Calculated properties

PdZrWSe6, Sb substituting for Se (site 4 of 6) in a sheet, 1 in 18
functional: r2SCAN+SOC
remark: doubtful
work function: 5.46 eV

Ir$_{2}$NiO$_{6}$ (iridium nickel oxide) (space group P4$_{2}$/mnm, No. 136)
functional: HSE06
remark: doubtful: it includes the strain energy of another functional's geometry
energy of formation: -0.80 eV/atom

intermetallic Co$_{4}$Ni (space group C2/m, No. 12), (001) surface plane, 10.5 Å thick film
functional: MACE-MPA-0 (machine-learned potential)
surface energy: 2.71 J/m2

CdF$_{2}$ (cadmium fluoride) (space group P4$_{2}$/mnm, No. 136), (110) surface plane, 10.8 Å thick film
functional: WC
ionization energy: 7.89 eV
measured: CdF2 (Fm-3m): ionisation energy = 11.7 eV (photoemission threshold, UPS)

BaN$_{3}$Cl (space group P2$_{1}$/m, No. 11), N$_{\mathrm{Cl}}^{0}$ center, 30-atom supercell
functional: PBEsol
net spin moment of the cell: 2 μB
largest spin moment on one atom: 1.755 μB

GaAl$_{5}$PAs$_{5}$ (space group R3, No. 146), V$_{\mathrm{As}}^{0}$ center (site 3 of 3), supercell size: 24 atoms, reference: pure elements
functional: r²SCAN
defect formation energy: 4.53 eV

intermetallic PtAg$_{3}$ (space group P-6m2, No. 187), Ni$_{\mathrm{Pt}}$ center, 1 out of 9
functional: r2SCAN+rVV10
density of states within about 0.4 eV of the Fermi level: 0.352 states/eV per atom

intermetallic YMnAu$_{4}$ (space group P4/mmm, No. 123), (110) surface plane, 7.5 Å thick film
functional: HSE06
density of states within about 0.2 eV of the Fermi level: 0.405 states/eV per atom
largest spin moment on one atom: 4.619 μB

K$_{2}$AuCoO$_{4}$ (potassium gold cobalt oxide) (space group Amm2, No. 38)
functional: SevenNet-0+D3(BJ) (machine-learned potential)
shear modulus (Hill average): 14.91 GPa
Young's modulus (Hill average): 39.70 GPa
Poisson's ratio (Hill average): 0.332
longitudinal speed of sound in a polycrystal: 3.664 km/s
transverse speed of sound in a polycrystal: 1.840 km/s
elastic Debye temperature: 231.2 K

intermetallic Zr$_{5}$Zn$_{4}$Ga (space group P4/mmm, No. 123), (110) surface plane, 6.5 Å thick film
functional: LDA
theoretical band gap: 0.00 eV

MnBiS$_{2}$Br (space group C2/m, No. 12), V$_{\mathrm{S}}^{0}$ center (4-fold site), supercell size: 30 atoms, reference: pure elements
functional: HSE06
remark: not the ground state; doubtful: it includes the strain energy of another functional's geometry
defect formation energy: 2.14 eV

CaScZnGa (space group F-43m), (110) surface, 12.2 Å film
functional: PBEsol
density of states within about 0.2 eV of the Fermi level: 0.546 states/eV per atom

Al$_{6}$P$_{5}$Sb (space group C2, No. 5), (100) surface plane, 17.7 Å thick film
functional: HSE06
mean distance to the nearest neighbour: 2.378 Å
distance between the film's outermost nuclei: 16.17 Å
shortest distance between two atoms: 2.327 Å

Sc$_{3}$Cu$_{2}$AgSe$_{6}$ (scandium copper silver selenide) (space group P-31m, No. 162)
functional: mBJ
theoretical band gap: 0.74 eV

Ta$_{4}$VMoC$_{4}$ (tantalum vanadium molybdenum carbide) (space group P-1, No. 2), Sc$_{\mathrm{Ta}}$ center (site 2 of 2), 1 out of 12
functional: r2SCAN+SOC
density of states within about 0.4 eV of the Fermi level: 0.483 states/eV per atom

CdHg$_{2}$Zn$_{2}$Se$_{5}$ (cadmium mercury zinc selenide) (space group Cm, No. 8), Al$_{\mathrm{Zn}}$ center (site 1 of 2), 1 out of 6
functional: HSE06
theoretical widest gap near the Fermi level: 0.449 eV
theoretical gap between filled and empty levels: 0.000 eV